Calculated properties

tetragonal HfLaRh2 (space group P4/mmm, no. 123) was studied in RPA@r²SCAN, where its formation energy equals -0.68 eV atom⁻¹.

Within DFT (r2SCAN), monoclinic ordered KAuSe0.75S0.25 (space group Pm, no. 6) is found to have an average distance from Se to its 2 nearest neighbors of 2.443 Å.

Within hybrid DFT (HSE06), cubic Mn3O4Zn (space group P-43m, no. 215) (remark: not the ground state) is found to have an isotropic shear modulus μ (Hill approximation) of 30.30 GPa, a Young's modulus E in the Hill approximation of 84.24 GPa, an ω_max(Γ) of the simulation cell of 521.0 cm⁻¹, a maximum atom-resolved spin moment of 4.291 μ_B, a mixing energy relative to ZnO and MnO in the F-43m structure of -7.154 meV per atom and a Poisson's ratio νH in the Hill approximation of 0.390.

Within hybrid DFT (HSE06), RuIr5 (space group Cmmm) (remark: without LO-TO splitting) is found to have a highest Γ-point phonon frequency of 231 cm⁻¹.

Within rVV10, monoclinic NSbTe (space group P21/c, no. 14) ((001) biaxial strain, ε = +3%) is found to have a computed smallest direct gap of 0.892 eV.

triclinic Br2ClCr (space group P1, no. 1) was studied in DD-r²SCANH, where its computed bandgap equals 3.54 eV.

Within GW (G0W0 from HSE06), orthorhombic bismuth tungstate (space group Aea2, no. 41) ([010] axis strained uniaxially by -2.25%) is found to have a computed smallest direct gap of 3.737 eV.

NbAuLi (space group Cmme) (at 3 GPa) was studied in HISS, where its mean atomic volume equals 16.1 Å³ per atom.

Within WC, tetragonal InPt3 (space group I4/mmm, no. 139) is found to have a N(E) within ~0.2 eV of EF of 0.678 states/eV per atom.

rhombohedral CdPb2S5Sn2 (space group R-3m, no. 166) ((0001) biaxial strain, ε = +0.75%) was studied in r²SCANh, where its computed smallest direct gap equals 0.793 eV, its ΔE vs. the undeformed cell equals 0.799 meV per atom and its average in-plane stress (σxx + σyy)/2 (tensile > 0) equals 0.696 GPa.

Within hybrid DFT (HSE06), triclinic ordered Ba1.5Sr0.5N2I (space group P1, no. 1) is found to have a mean atomic volume of 26.2 Å³ per atom.

titanium nitride was studied in DFT (r2SCAN), where its lattice constant a equals 4.240 Å, its mass density equals 5.392 g cm⁻³, its ⟨dNN⟩ equals 2.120 Å and its minimum nearest-neighbour distance for Ti equals 2.120 Å. Experiment gives it a = 4.242 Å (rock-salt, relaxed) and a density of 5.4 g/cm³ (face-centred cubic, 298 K).

Within PBEsol+DMFT, NiIn6 (space group P4/mmm) is found to have a max. long-lived d moment (PM state) of 0.054 μ_B, a largest instantaneous d-shell magnetic moment of 0.943 μ_B and a quasi-particle mass in units of the bare band mass of 1.075.

trigonal S5SeSn2W (space group P3m1, no. 156) was studied in r²SCAN+rVV10, where its mean atomic volume equals 21.8 Å³ per atom.

Within PET-OMat-S (machine-learned potential), orthorhombic ordered Ti2BiSb2.5As0.5 (space group Amm2, no. 38) is found to have a mean atomic volume of 22.1 Å³ per atom.

Within HISS, tetragonal AuPt2RhZn2 (space group I4/mmm, no. 139) (remark: doubtful: it relaxed to a cell whose proportions differ from the given one's by over 8%) is found to have a computed bandgap of 0.00 eV.